Compound  Symmetry  System  Functional  Calculated VBM–CBM gap [eV]
CTi6  Cmmm  at the lattice parameters of Ti6O  MS-PBEl  0.00